DFT results

## C₃H₆NSb in No. 15, pressurized to 4 GPa
r²SCAN+D3(BJ) results
remark: without LO-TO splitting
ω_max(Γ): 3215 cm-1

## Br₆SbSnTl in No. 149
SCAN+rVV10 results
formation energy from the elements: -0.9 eV atom⁻¹

## Sr2LaFe3O9 in P-3m1, +1% biaxial strain in the (0001) plane
r²SCAN results
volume per atom: 12 Å3/atom

## Au₂GaSn₂ in No. 36
GGA-PBEsol results
a: 4.270 Å
cell length b: 12.94 Å
length of lattice vector c: 8.570 Å
mass density: 9.836 g/cm^3
mean distance to the closest neighbouring atom: 2.666 Å

## Cs₂I₆Ta in No. 164
LDA results
volume per atom: 37 Å3/atom

## BaI₄V in No. 10, parallel spin configuration
rMS-RPBEl results
maximum spin magnetic moment on a single atom: 2.669 μB

## TiTa2SnS8 in P2/m, on the lattice of TiTa2VS8
rVV10 results
incompressibility: 60 GPa

## BiOS₂Sb in No. 129
BEEF-vdW results
formation energy from the elements: -0.7 eV atom⁻¹